Relaxed structures from a DFT study of Co substituting for Ru at the coincidence interface of RuAl(110) with O-terminated α-quartz SiO2(0001)

They can include metastable forms and reference structures, such as a clean host or a free molecule. Learned potentials proposed many of the starting structures, and made any amorphous part.

A periodic cell (Al66CoO72Ru65Si30, net moment 1.9 μB), relaxed in r2SCAN with the first 38 atoms held:
234
Lattice="0 8.4365 0 -14.9137 0 0 -0.4803 -0.4658 24.4985" pbc="T T T"
Si -7.204 1.386 21.048
Si -12.244 1.448 21.085
Si -4.684 5.603 21.059
Si -9.737 5.685 21.062
Si -2.287 1.564 21.209
Si -14.626 5.866 21.15
O -5.94 1.934 21.897
O -3.353 5.96 21.913
O -13.342 0.714 22.037
O -10.944 1.733 22.004
O -10.786 4.905 22.041
O -5.75 5.009 22.131
O -13.321 6.007 22.081
O -8.534 6.11 22.073
O -8.107 0.61 22.187
O -1.005 1.626 22.215
O -3.445 1.168 22.319
O -0.766 5.387 22.341
Al -2.356 5.418 23.339
Al -5.171 1.172 23.378
Al -14.395 1.254 23.397
Ru -10.044 3.383 23.498
Ru -6.549 3.363 23.513
Al -11.093 0.989 23.643
Al -8.234 5.227 23.639
Al -11.251 5.661 23.627
Ru -9.485 7.542 23.556
Ru -12.856 7.611 23.581
Ru -3.693 7.573 23.608
Al -8.305 1.555 23.715
Ru -0.801 3.388 23.709
Al -14.129 5.356 23.68
Ru -6.838 7.683 23.672
Al -2.236 1.227 23.808
Ru -3.743 3.349 23.796
Al -5.337 5.646 23.759
Ru -0.823 7.485 23.801
Ru -12.723 3.238 23.884
Ru -6.241 1.719 1.104
Ru -12.247 1.823 1.054
Ru -3.241 5.912 1.111
Ru -9.246 5.961 1.141
Ru -0.344 6.014 1.146
Ru -9.261 1.729 1.183
Ru -0.247 1.703 1.198
Ru -3.342 1.766 1.183
Al -7.767 3.845 1.164
Al -4.847 3.873 1.247
Ru -12.217 5.909 1.167
Ru -6.302 5.969 1.18
Al -10.74 8.051 1.156
Al -4.759 8.056 1.2
Al -1.738 3.823 1.296
Al -13.835 3.893 1.335
Al -10.623 3.871 1.318
Al -13.648 8.063 1.256
Al -7.78 8.069 1.259
Al -1.864 8.109 1.276
Al -13.687 1.734 3.327
Al -10.755 1.745 3.317
Al -7.736 1.721 3.293
Al -4.817 1.748 3.309
Al -1.791 1.73 3.298
Ru -12.229 3.847 3.335
Ru -9.216 3.829 3.348
Ru -3.29 3.839 3.31
Ru -6.294 3.86 3.293
Al -10.722 5.944 3.318
Al -4.753 5.949 3.273
Al -13.725 5.959 3.319
Al -7.79 5.971 3.308
Al -1.799 5.962 3.313
Ru -12.206 8.056 3.304
Ru -9.266 8.071 3.308
Ru -6.26 8.057 3.32
Ru -3.308 8.072 3.311
Ru -0.29 8.063 3.301
Ru -0.307 3.844 3.382
Ru -6.273 1.741 5.435
Ru -3.293 1.742 5.395
Ru -0.284 1.74 5.423
Al -10.774 3.841 5.424
Al -7.719 3.85 5.43
Al -1.824 3.849 5.437
Al -4.787 3.854 5.385
Ru -6.261 5.963 5.399
Ru -3.278 5.967 5.407
Ru -0.306 5.954 5.436
Al -13.746 8.055 5.399
Al -10.705 8.062 5.413
Al -7.787 8.07 5.414
Al -4.769 8.073 5.428
Al -1.777 8.075 5.384
Ru -12.23 1.704 5.476
Ru -9.249 1.759 5.462
Al -13.673 3.847 5.459
Ru -9.249 5.931 5.458
Ru -12.223 5.969 5.468
Al -7.763 1.709 7.546
Al -4.737 1.746 7.533
Al -1.803 1.762 7.457
Ru -0.3 3.849 7.51
Ru -3.348 3.869 7.511
Al -13.748 5.919 7.526
Al -7.733 5.989 7.486
Al -4.76 5.989 7.468
Ru -6.278 8.094 7.512
Ru -3.208 8.079 7.494
Al -10.766 1.725 7.568
Al -13.725 1.765 7.563
Ru -9.217 3.834 7.586
Ru -6.286 3.832 7.581
Al -10.737 5.941 7.552
Al -1.794 5.966 7.563
Ru -12.266 8.047 7.552
Ru -9.322 8.068 7.635
Ru -0.265 8.068 7.584
Ru -12.149 3.822 7.695
Al -4.704 8.199 9.426
Al -1.843 3.975 9.452
Co -9.302 1.658 9.594
Al -13.916 3.841 9.619
Ru -9.169 5.993 9.622
Ru -6.226 5.953 9.59
Al -7.611 8.103 9.639
Ru -0.39 1.726 9.67
Ru -6.226 1.787 9.714
Al -4.743 3.843 9.689
Ru -7.82 3.852 9.671
Ru -12.285 5.858 9.669
Ru -13.603 8.045 9.68
Al -1.783 8.013 9.679
Ru -10.949 8.099 9.735
Ru -3.129 1.791 9.758
Ru -10.393 3.826 9.843
Ru -3.391 6.029 9.761
Ru -0.281 5.966 9.791
Ru -12.287 1.797 9.864
Al -7.858 1.853 11.477
Ru -12.216 3.614 11.498
Ru -9.294 7.919 11.479
Al -10.815 5.93 11.626
Al -4.88 6.73 11.6
Al -4.656 1.575 11.704
Al -1.479 2.598 11.725
Al -1.953 5.675 11.724
Al -7.594 5.945 11.736
Al -14.078 1.104 11.778
Al -13.598 6.284 11.926
Al -10.511 1.827 11.953
O -4.652 -0.023 12.652
O -2.259 3.997 12.652
O -7.643 4.604 12.835
O -14.472 8.028 12.806
O -8.939 2.424 12.855
O -13.537 4.643 12.863
O -11.971 6.654 12.938
O -6.294 6.712 12.861
O -14.925 2.382 12.961
O -10.459 0.406 13.083
O -4.54 2.675 13.055
O -1.808 6.658 13.143
Si -3.474 3.625 13.743
Si -8.427 3.656 13.81
Si -0.821 7.684 13.84
Si -5.724 7.915 13.801
Si -14.075 3.488 13.871
Si -11.252 7.729 13.943
O -1.675 0.541 14.346
O -6.817 0.556 14.292
O -4.185 4.964 14.307
O -9.672 4.405 14.542
O -12.933 2.675 14.714
O -12.364 0.089 14.801
O -14.988 4.316 14.916
O -10.229 6.954 14.939
O -2.732 2.885 14.973
O -7.471 3.014 14.956
O -15.046 7.006 15.138
O -4.988 7.312 15.101
Si -12.356 1.467 15.646
Si -2.123 1.521 15.561
Si -7.097 1.57 15.557
Si -9.686 5.603 15.643
Si -4.489 5.859 15.623
Si -14.668 5.613 15.836
O -10.848 1.762 16.16
O -13.102 5.671 16.216
O -8.185 5.825 16.208
O -5.746 1.691 16.421
O -0.815 1.895 16.418
O -3.112 6.045 16.439
O -8.322 1.024 16.461
O -3.222 0.868 16.551
O -5.636 5.22 16.574
O -13.275 1.213 16.944
O -10.636 5.173 16.876
Si -9.717 1.314 17.242
O -0.616 5.441 17.178
Si -7.071 5.409 17.317
Si -4.575 1.145 17.39
Si -12.114 5.42 17.47
Si -14.742 1.387 17.576
Si -2.153 5.547 17.633
O -10.13 -0.053 18.014
O -5.002 -0.247 18.071
O -7.473 4.04 18.083
O -2.609 4.087 18.119
O -0.378 -0.006 18.177
O -9.562 2.507 18.32
O -12.616 4.112 18.273
O -6.997 6.578 18.432
O -12.108 6.698 18.459
O -4.349 2.22 18.58
O -14.672 2.488 18.753
O -2.202 6.609 18.85
Si -8.569 3.479 19.149
Si -3.546 3.438 19.25
Si -6.032 7.629 19.182
Si -11.102 7.761 19.157
Si -13.643 3.557 19.387
Si -1.234 7.782 19.38
O -6.894 0.393 19.813
O -11.964 0.53 19.79
O -4.534 4.553 19.837
O -9.348 4.717 19.822
O -14.523 4.759 20
O -2.177 0.448 20.07
O -7.912 2.66 20.363
O -10.298 7.032 20.35
O -5.217 6.967 20.392
O -2.616 2.956 20.492
O -15.125 7.242 20.501
O -12.825 2.869 20.583

A periodic cell (Al66CoO72Ru65Si30, net moment 4.1 μB), relaxed in r2SCAN with the first 38 atoms held:
234
Lattice="0 8.4365 0 -14.9137 0 0 -0.4803 -0.4658 24.4985" pbc="T T T"
Si -7.204 1.386 21.048
Si -12.244 1.448 21.085
Si -4.684 5.603 21.059
Si -9.737 5.685 21.062
Si -2.287 1.564 21.209
Si -14.626 5.866 21.15
O -5.94 1.934 21.897
O -3.353 5.96 21.913
O -13.342 0.714 22.037
O -10.944 1.733 22.004
O -10.786 4.905 22.041
O -5.75 5.009 22.131
O -13.321 6.007 22.081
O -8.534 6.11 22.073
O -8.107 0.61 22.187
O -1.005 1.626 22.215
O -3.445 1.168 22.319
O -0.766 5.387 22.341
Al -2.356 5.418 23.339
Al -5.171 1.172 23.378
Al -14.395 1.254 23.397
Ru -10.044 3.383 23.498
Ru -6.549 3.363 23.513
Al -11.093 0.989 23.643
Al -8.234 5.227 23.639
Al -11.251 5.661 23.627
Ru -9.485 7.542 23.556
Ru -12.856 7.611 23.581
Ru -3.693 7.573 23.608
Al -8.305 1.555 23.715
Ru -0.801 3.388 23.709
Al -14.129 5.356 23.68
Ru -6.838 7.683 23.672
Al -2.236 1.227 23.808
Ru -3.743 3.349 23.796
Al -5.337 5.646 23.759
Ru -0.823 7.485 23.801
Ru -12.723 3.238 23.884
Ru -6.241 1.716 1.103
Ru -12.247 1.822 1.055
Ru -3.24 5.909 1.112
Ru -9.245 5.957 1.142
Ru -0.344 6.01 1.147
Ru -9.261 1.725 1.183
Ru -0.249 1.7 1.198
Ru -3.342 1.762 1.183
Al -7.767 3.842 1.165
Al -4.846 3.869 1.248
Ru -12.217 5.905 1.168
Ru -6.303 5.965 1.181
Al -10.74 8.048 1.155
Al -4.76 8.052 1.2
Al -1.74 3.819 1.297
Al -13.836 3.889 1.335
Al -10.622 3.868 1.319
Al -13.648 8.059 1.256
Al -7.78 8.066 1.259
Al -1.864 8.105 1.276
Al -13.691 1.73 3.321
Al -10.758 1.741 3.315
Al -7.735 1.716 3.29
Al -4.816 1.743 3.308
Al -1.791 1.725 3.3
Ru -12.23 3.845 3.334
Ru -3.29 3.835 3.313
Ru -6.294 3.856 3.294
Al -10.725 5.939 3.323
Al -4.753 5.945 3.272
Al -13.725 5.954 3.325
Al -7.792 5.966 3.313
Al -1.798 5.958 3.317
Ru -12.205 8.051 3.301
Ru -9.267 8.065 3.309
Ru -6.261 8.051 3.32
Ru -3.308 8.066 3.31
Ru -0.29 8.058 3.3
Ru -9.216 3.825 3.35
Ru -0.309 3.84 3.383
Ru -6.272 1.735 5.432
Ru -3.293 1.737 5.396
Ru -0.284 1.734 5.425
Al -10.776 3.833 5.422
Al -7.716 3.846 5.434
Al -4.788 3.847 5.389
Al -1.819 3.842 5.443
Ru -0.305 5.95 5.444
Ru -6.259 5.958 5.398
Ru -3.278 5.958 5.408
Al -13.746 8.05 5.392
Al -10.708 8.061 5.416
Al -7.787 8.059 5.415
Al -4.766 8.067 5.427
Al -1.78 8.069 5.381
Ru -12.239 1.702 5.461
Ru -9.246 1.748 5.454
Al -13.677 3.847 5.456
Ru -9.257 5.925 5.47
Ru -12.223 5.97 5.482
Al -10.784 1.726 7.53
Al -7.75 1.707 7.542
Al -4.739 1.74 7.535
Al -1.801 1.754 7.456
Ru -0.291 3.843 7.523
Ru -3.346 3.859 7.513
Al -13.736 5.906 7.546
Al -7.721 5.982 7.484
Al -4.756 5.98 7.47
Ru -6.273 8.084 7.507
Ru -3.208 8.069 7.495
Al -13.718 1.761 7.572
Ru -9.212 3.829 7.573
Ru -6.285 3.831 7.592
Al -10.746 5.935 7.583
Al -1.796 5.952 7.564
Ru -12.275 8.054 7.558
Ru -9.32 8.057 7.643
Ru -0.267 8.053 7.569
Ru -12.153 3.832 7.679
Al -4.702 8.191 9.427
Al -1.839 3.957 9.454
Ru -9.337 1.649 9.613
Al -13.862 3.808 9.618
Ru -6.212 5.947 9.599
Ru -9.14 6.017 9.624
Ru -0.388 1.701 9.665
Ru -6.218 1.786 9.717
Al -4.738 3.832 9.695
Ru -7.844 3.866 9.676
Co -12.314 5.82 9.668
Ru -13.641 7.971 9.681
Ru -11.014 7.974 9.728
Al -1.779 7.998 9.669
Al -7.559 8.094 9.663
Ru -3.125 1.779 9.759
Ru -10.447 3.887 9.816
Ru -0.26 5.942 9.805
Ru -3.378 6.017 9.765
Ru -12.277 1.721 9.868
Al -7.819 1.837 11.515
Ru -12.199 3.654 11.513
Ru -9.285 7.885 11.466
Al -10.838 5.928 11.596
Al -4.872 6.72 11.606
Al -4.661 1.57 11.706
Al -1.471 2.585 11.726
Al -1.961 5.654 11.733
Al -14.075 1.087 11.76
Al -7.584 5.946 11.751
Al -10.498 1.835 11.949
Al -13.618 6.299 11.935
O -4.648 -0.031 12.65
O -2.256 3.981 12.66
O -7.635 4.581 12.823
O -14.482 8.019 12.804
O -8.922 2.4 12.883
O -13.541 4.659 12.88
O -11.994 6.676 12.901
O -6.282 6.698 12.879
O -14.912 2.379 12.953
O -10.46 0.399 13.061
O -4.537 2.664 13.062
O -1.812 6.647 13.146
Si -8.413 3.647 13.817
Si -3.473 3.615 13.75
Si -0.829 7.677 13.841
Si -5.714 7.911 13.807
Si -14.077 3.49 13.871
Si -11.26 7.729 13.92
O -1.681 0.536 14.345
O -6.806 0.555 14.296
O -4.182 4.957 14.31
O -9.658 4.396 14.548
O -12.923 2.676 14.701
O -12.364 0.091 14.788
O -14.992 4.304 14.925
O -10.245 6.939 14.914
O -2.735 2.877 14.984
O -7.448 3.019 14.965
O -15.05 6.998 15.137
O -4.971 7.313 15.105
Si -12.349 1.466 15.636
Si -2.12 1.514 15.565
Si -7.085 1.57 15.56
Si -9.686 5.604 15.635
Si -4.485 5.855 15.625
Si -14.669 5.607 15.837
O -10.841 1.757 16.149
O -13.102 5.667 16.213
O -8.188 5.839 16.204
O -5.733 1.686 16.424
O -0.805 1.886 16.41
O -3.108 6.036 16.442
O -8.314 1.028 16.462
O -3.21 0.86 16.565
O -5.64 5.223 16.572
O -13.266 1.215 16.936
O -10.635 5.177 16.87
Si -9.712 1.315 17.238
O -0.612 5.439 17.183
Si -7.075 5.414 17.312
Si -4.567 1.14 17.397
Si -12.112 5.423 17.466
Si -14.732 1.386 17.572
Si -2.149 5.545 17.637
O -10.126 -0.051 18.012
O -4.998 -0.251 18.076
O -7.479 4.044 18.076
O -2.603 4.085 18.125
O -0.366 -0.006 18.179
O -9.564 2.509 18.315
O -12.61 4.118 18.275
O -6.999 6.58 18.431
O -12.106 6.704 18.452
O -4.345 2.218 18.586
O -14.666 2.491 18.744
O -2.198 6.613 18.849
Si -8.57 3.479 19.146
Si -6.033 7.628 19.184
Si -11.1 7.764 19.154
Si -3.544 3.438 19.254
Si -13.64 3.559 19.386
Si -1.229 7.785 19.379
O -6.894 0.393 19.814
O -11.962 0.531 19.789
O -4.534 4.554 19.837
O -9.349 4.716 19.822
O -14.523 4.759 19.999
O -2.173 0.453 20.066
O -10.298 7.032 20.348
O -7.911 2.659 20.358
O -5.219 6.967 20.395
O -2.617 2.959 20.498
O -15.124 7.243 20.502
O -12.825 2.869 20.582

A periodic cell (Al66CoO72Ru65Si30, net moment 2.2 μB), relaxed in r2SCAN with the first 38 atoms held:
234
Lattice="0 8.4365 0 -14.9137 0 0 -0.4803 -0.4658 24.4985" pbc="T T T"
Si -7.204 1.386 21.048
Si -12.244 1.448 21.085
Si -4.684 5.603 21.059
Si -9.737 5.685 21.062
Si -2.287 1.564 21.209
Si -14.626 5.866 21.15
O -5.94 1.934 21.897
O -3.353 5.96 21.913
O -13.342 0.714 22.037
O -10.944 1.733 22.004
O -10.786 4.905 22.041
O -5.75 5.009 22.131
O -13.321 6.007 22.081
O -8.534 6.11 22.073
O -8.107 0.61 22.187
O -1.005 1.626 22.215
O -3.445 1.168 22.319
O -0.766 5.387 22.341
Al -2.356 5.418 23.339
Al -5.171 1.172 23.378
Al -14.395 1.254 23.397
Ru -10.044 3.383 23.498
Ru -6.549 3.363 23.513
Al -11.093 0.989 23.643
Al -8.234 5.227 23.639
Al -11.251 5.661 23.627
Ru -9.485 7.542 23.556
Ru -12.856 7.611 23.581
Ru -3.693 7.573 23.608
Al -8.305 1.555 23.715
Ru -0.801 3.388 23.709
Al -14.129 5.356 23.68
Ru -6.838 7.683 23.672
Al -2.236 1.227 23.808
Ru -3.743 3.349 23.796
Al -5.337 5.646 23.759
Ru -0.823 7.485 23.801
Ru -12.723 3.238 23.884
Ru -6.245 1.716 1.103
Ru -12.249 1.82 1.055
Ru -3.244 5.911 1.11
Ru -9.248 5.959 1.142
Ru -0.345 6.012 1.145
Ru -9.265 1.725 1.184
Ru -0.248 1.701 1.197
Ru -3.343 1.763 1.181
Al -7.773 3.843 1.162
Al -4.848 3.871 1.242
Ru -12.219 5.908 1.169
Ru -6.307 5.967 1.179
Al -10.743 8.049 1.157
Al -4.762 8.054 1.198
Al -1.74 3.821 1.293
Al -13.838 3.891 1.332
Al -10.627 3.869 1.317
Al -13.648 8.06 1.258
Al -7.785 8.067 1.259
Al -1.867 8.106 1.274
Al -13.692 1.729 3.33
Al -10.758 1.743 3.325
Al -7.748 1.719 3.297
Al -4.819 1.745 3.304
Al -1.796 1.729 3.297
Ru -12.239 3.843 3.331
Ru -9.224 3.828 3.343
Ru -3.294 3.838 3.301
Ru -6.297 3.857 3.281
Al -10.728 5.939 3.326
Al -4.762 5.949 3.273
Al -13.727 5.957 3.323
Al -7.798 5.968 3.315
Al -1.805 5.96 3.309
Ru -12.207 8.053 3.308
Ru -9.273 8.066 3.312
Ru -6.268 8.054 3.316
Ru -3.313 8.07 3.306
Ru -0.297 8.061 3.296
Ru -0.312 3.842 3.377
Ru -6.273 1.741 5.424
Ru -3.3 1.744 5.394
Ru -0.296 1.741 5.425
Al -10.797 3.832 5.408
Al -7.718 3.846 5.402
Al -1.831 3.849 5.429
Al -4.787 3.858 5.363
Ru -6.272 5.966 5.404
Ru -3.286 5.97 5.401
Ru -0.319 5.953 5.43
Al -13.761 8.052 5.387
Al -10.702 8.058 5.429
Al -7.798 8.067 5.416
Al -4.774 8.075 5.42
Al -1.788 8.077 5.376
Ru -12.241 1.696 5.483
Ru -9.258 1.748 5.475
Al -13.684 3.847 5.453
Ru -9.262 5.922 5.482
Ru -12.228 5.968 5.481
Al -7.736 1.716 7.539
Al -4.752 1.756 7.541
Al -1.818 1.767 7.468
Ru -9.246 3.819 7.513
Ru -0.316 3.85 7.507
Ru -6.273 3.855 7.54
Ru -3.354 3.874 7.497
Al -13.778 5.916 7.522
Al -7.754 6.004 7.508
Al -4.756 6.002 7.47
Ru -12.28 8.033 7.545
Ru -6.28 8.096 7.497
Ru -3.219 8.088 7.487
Al -10.775 1.715 7.587
Al -13.74 1.767 7.562
Al -10.733 5.937 7.602
Al -1.808 5.97 7.558
Ru -0.285 8.073 7.572
Ru -12.169 3.822 7.698
Ru -9.313 8.054 7.692
Al -4.714 8.217 9.424
Ru -7.855 3.976 9.545
Al -1.865 3.971 9.451
Al -13.947 3.85 9.622
Ru -6.215 5.988 9.593
Ru -9.23 1.666 9.694
Ru -0.402 1.738 9.676
Ru -6.244 1.83 9.729
Al -4.755 3.856 9.671
Ru -12.357 5.87 9.671
Al -1.799 8.03 9.675
Ru -13.647 8.066 9.663
Ru -11.05 8.109 9.7
Al -7.525 8.138 9.677
Ru -3.159 1.796 9.767
Ru -10.449 3.9 9.773
Ru -3.385 6.036 9.758
Ru -0.318 5.972 9.788
Ru -12.309 1.815 9.867
Ru -9.151 6.129 9.864
Co -9.351 8 11.392
Ru -12.243 3.631 11.5
Al -7.712 2.521 11.561
Al -10.89 5.886 11.606
Al -4.907 6.714 11.582
Al -4.721 1.549 11.71
Al -1.5 2.583 11.725
Al -7.45 5.7 11.706
Al -1.98 5.665 11.73
Al -14.078 1.122 11.782
Al -10.493 1.835 11.926
Al -13.647 6.293 11.911
O -4.8 -0.103 12.63
O -2.286 3.975 12.658
O -7.434 4.178 12.697
O -14.47 8.008 12.794
O -9.016 2.407 12.945
O -13.564 4.674 12.873
O -10.395 0.329 12.953
O -14.926 2.383 12.981
O -11.908 6.632 12.956
O -6.45 6.602 12.958
O -4.533 2.593 13.105
O -1.804 6.631 13.16
Si -3.482 3.586 13.758
Si -0.822 7.674 13.836
Si -5.831 7.84 13.819
Si -14.085 3.507 13.875
Si -8.405 3.594 13.87
Si -11.212 7.761 13.909
O -6.869 0.524 14.335
O -1.684 0.532 14.328
O -4.217 4.92 14.314
O -9.513 4.617 14.426
O -12.328 0.166 14.71
O -12.921 2.731 14.732
O -15.004 4.326 14.924
O -2.721 2.879 14.997
O -10.191 7.061 14.968
O -7.52 2.991 15.07
O -15.035 7.023 15.142
O -5.026 7.272 15.097
Si -12.333 1.5 15.623
Si -7.099 1.524 15.613
Si -2.107 1.506 15.558
Si -9.633 5.706 15.641
Si -4.496 5.832 15.625
Si -14.668 5.623 15.835
O -10.817 1.775 16.141
O -13.098 5.675 16.204
O -8.153 5.894 16.254
O -5.722 1.665 16.423
O -0.782 1.867 16.392
O -3.111 6.033 16.422
O -8.306 0.987 16.536
O -3.194 0.85 16.562
O -5.628 5.194 16.598
O -10.624 5.17 16.797
O -13.243 1.192 16.918
O -0.611 5.458 17.181
Si -9.722 1.312 17.261
Si -4.548 1.133 17.398
Si -12.093 5.413 17.438
Si -7.052 5.41 17.351
Si -14.709 1.38 17.559
Si -2.151 5.557 17.627
O -10.149 -0.052 18.019
O -4.984 -0.254 18.082
O -7.488 4.034 18.081
O -2.598 4.099 18.127
O -15.259 -0.002 18.183
O -9.584 2.513 18.329
O -12.58 4.108 18.253
O -12.083 6.68 18.44
O -6.968 6.56 18.478
O -4.333 2.224 18.575
O -14.642 2.502 18.714
O -2.206 6.634 18.829
Si -8.579 3.477 19.155
Si -6.012 7.635 19.202
Si -11.111 7.754 19.163
Si -3.539 3.445 19.252
Si -13.619 3.566 19.37
Si -1.225 7.792 19.373
O -6.885 0.401 19.809
O -11.981 0.516 19.793
O -4.537 4.56 19.829
O -9.353 4.723 19.816
O -14.499 4.767 19.989
O -2.168 0.463 20.057
O -7.919 2.657 20.363
O -10.3 7.034 20.354
O -5.198 6.985 20.415
O -2.619 2.961 20.498
O -15.132 7.238 20.5
O -12.812 2.868 20.567

A periodic cell (Al66CoO72Ru65Si30, net moment 0.3 μB), relaxed in r2SCAN with the first 38 atoms held:
234
Lattice="0 8.4365 0 -14.9137 0 0 -0.4803 -0.4658 24.4985" pbc="T T T"
Si -7.204 1.386 21.048
Si -12.244 1.448 21.085
Si -4.684 5.603 21.059
Si -9.737 5.685 21.062
Si -2.287 1.564 21.209
Si -14.626 5.866 21.15
O -5.94 1.934 21.897
O -3.353 5.96 21.913
O -13.342 0.714 22.037
O -10.944 1.733 22.004
O -10.786 4.905 22.041
O -5.75 5.009 22.131
O -13.321 6.007 22.081
O -8.534 6.11 22.073
O -8.107 0.61 22.187
O -1.005 1.626 22.215
O -3.445 1.168 22.319
O -0.766 5.387 22.341
Al -2.356 5.418 23.339
Al -5.171 1.172 23.378
Al -14.395 1.254 23.397
Ru -10.044 3.383 23.498
Ru -6.549 3.363 23.513
Al -11.093 0.989 23.643
Al -8.234 5.227 23.639
Al -11.251 5.661 23.627
Ru -9.485 7.542 23.556
Ru -12.856 7.611 23.581
Ru -3.693 7.573 23.608
Al -8.305 1.555 23.715
Ru -0.801 3.388 23.709
Al -14.129 5.356 23.68
Ru -6.838 7.683 23.672
Al -2.236 1.227 23.808
Ru -3.743 3.349 23.796
Al -5.337 5.646 23.759
Ru -0.823 7.485 23.801
Ru -12.723 3.238 23.884
Ru -6.242 1.717 1.102
Ru -12.249 1.82 1.055
Ru -3.241 5.912 1.112
Ru -9.247 5.959 1.14
Ru -0.343 6.01 1.146
Ru -9.263 1.726 1.182
Ru -0.247 1.701 1.199
Ru -3.339 1.762 1.183
Al -7.771 3.843 1.161
Al -4.843 3.87 1.242
Ru -12.219 5.907 1.168
Ru -6.303 5.967 1.178
Al -10.744 8.049 1.155
Al -4.757 8.054 1.197
Al -1.739 3.82 1.295
Al -13.835 3.89 1.336
Al -10.628 3.868 1.317
Al -13.65 8.059 1.26
Al -7.781 8.067 1.258
Al -1.863 8.106 1.278
Al -13.689 1.728 3.332
Al -10.764 1.743 3.316
Al -7.738 1.718 3.288
Al -4.813 1.745 3.303
Al -1.792 1.726 3.3
Ru -12.233 3.844 3.34
Ru -9.224 3.826 3.343
Ru -3.288 3.836 3.306
Ru -6.293 3.856 3.281
Al -10.727 5.94 3.316
Al -4.752 5.945 3.268
Al -13.73 5.956 3.32
Al -7.793 5.969 3.303
Al -1.799 5.958 3.311
Ru -12.207 8.052 3.308
Ru -9.271 8.069 3.306
Ru -6.257 8.053 3.316
Ru -3.309 8.068 3.314
Ru -0.293 8.06 3.307
Ru -0.307 3.839 3.382
Ru -9.255 1.746 5.449
Ru -6.268 1.736 5.421
Ru -3.295 1.739 5.398
Ru -0.288 1.735 5.428
Al -10.78 3.836 5.434
Al -7.721 3.846 5.4
Al -1.82 3.844 5.435
Al -4.782 3.853 5.369
Ru -9.257 5.932 5.449
Ru -6.261 5.964 5.384
Ru -3.278 5.964 5.405
Ru -0.312 5.951 5.437
Al -13.749 8.051 5.406
Al -10.708 8.058 5.422
Al -7.79 8.068 5.409
Al -4.77 8.071 5.431
Al -1.781 8.072 5.396
Ru -12.232 1.7 5.486
Al -13.68 3.842 5.466
Ru -12.23 5.964 5.47
Al -7.749 1.721 7.515
Al -4.75 1.746 7.546
Al -1.81 1.753 7.464
Ru -9.226 3.84 7.523
Ru -6.258 3.846 7.508
Ru -0.308 3.842 7.519
Ru -3.339 3.866 7.499
Al -13.765 5.918 7.526
Al -7.74 5.987 7.464
Al -4.758 5.99 7.465
Ru -6.289 8.087 7.502
Ru -3.225 8.077 7.504
Al -10.76 1.73 7.579
Al -13.735 1.758 7.574
Al -10.751 5.937 7.552
Al -1.799 5.967 7.57
Ru -12.265 8.047 7.561
Ru -0.269 8.064 7.596
Ru -12.174 3.821 7.717
Ru -9.322 8.063 7.654
Al -4.744 8.208 9.438
Co -7.74 3.944 9.469
Al -1.863 3.966 9.459
Ru -9.218 1.711 9.65
Al -13.947 3.818 9.644
Ru -9.176 5.971 9.606
Ru -6.243 5.955 9.588
Ru -0.414 1.715 9.682
Ru -6.281 1.829 9.72
Al -4.751 3.833 9.654
Ru -12.341 5.836 9.686
Ru -13.597 8.033 9.691
Ru -10.954 8.048 9.746
Al -1.801 8.004 9.684
Al -7.579 8.106 9.675
Ru -3.155 1.779 9.758
Ru -10.402 3.868 9.811
Ru -3.407 6.026 9.765
Ru -0.305 5.956 9.801
Ru -12.294 1.781 9.865
Al -7.746 2.62 11.514
Ru -12.219 3.605 11.499
Ru -9.286 7.809 11.496
Al -10.84 5.913 11.64
Al -4.952 6.677 11.596
Al -4.748 1.56 11.693
Al -1.488 2.586 11.735
Al -1.987 5.66 11.732
Al -7.599 5.858 11.715
Al -14.093 1.09 11.779
Al -10.46 1.775 11.908
Al -13.628 6.292 11.941
O -4.803 -0.085 12.608
O -7.551 4.253 12.617
O -2.29 3.969 12.659
O -14.496 8.004 12.807
O -8.998 2.389 12.924
O -13.561 4.637 12.857
O -10.461 0.363 13.045
O -14.934 2.367 12.979
O -11.993 6.638 12.963
O -6.385 6.578 12.954
O -4.55 2.608 13.084
O -1.827 6.626 13.164
Si -8.423 3.602 13.84
Si -3.493 3.584 13.754
Si -0.842 7.664 13.845
Si -5.806 7.845 13.812
Si -14.089 3.488 13.873
Si -11.272 7.734 13.938
O -6.868 0.506 14.33
O -1.7 0.522 14.342
O -4.217 4.919 14.318
O -9.55 4.559 14.464
O -12.925 2.703 14.717
O -12.382 0.122 14.771
O -15.001 4.314 14.92
O -2.739 2.867 14.99
O -7.469 3.005 14.994
O -10.253 7.014 14.985
O -15.056 7.004 15.147
O -4.992 7.288 15.089
Si -12.352 1.484 15.638
Si -7.094 1.541 15.58
Si -2.12 1.503 15.565
Si -4.493 5.839 15.623
Si -9.661 5.675 15.652
Si -14.672 5.61 15.838
O -10.835 1.766 16.142
O -13.102 5.667 16.208
O -8.174 5.888 16.246
O -5.726 1.673 16.41
O -0.794 1.873 16.396
O -3.111 6.028 16.428
O -8.315 1.031 16.504
O -3.202 0.852 16.577
O -5.64 5.215 16.588
O -10.632 5.143 16.828
O -13.255 1.222 16.946
O -0.614 5.436 17.185
Si -9.727 1.319 17.252
Si -7.065 5.414 17.342
Si -4.564 1.136 17.397
Si -12.103 5.408 17.45
Si -14.728 1.386 17.57
Si -2.153 5.545 17.631
O -10.137 -0.05 18.016
O -5.004 -0.254 18.074
O -7.494 4.034 18.07
O -2.609 4.088 18.124
O -0.36 -0.004 18.181
O -9.589 2.514 18.329
O -12.603 4.106 18.262
O -12.084 6.684 18.44
O -6.984 6.56 18.475
O -4.353 2.221 18.58
O -14.672 2.5 18.735
O -2.204 6.621 18.836
Si -8.58 3.477 19.15
Si -6.022 7.63 19.199
Si -11.105 7.757 19.158
Si -3.55 3.439 19.252
Si -13.637 3.56 19.378
Si -1.231 7.786 19.375
O -6.891 0.396 19.813
O -11.973 0.519 19.792
O -4.54 4.557 19.832
O -9.351 4.72 19.818
O -14.512 4.763 19.994
O -2.173 0.455 20.063
O -7.915 2.656 20.357
O -10.297 7.033 20.351
O -5.201 6.981 20.407
O -2.624 2.958 20.495
O -15.129 7.239 20.499
O -12.822 2.865 20.571
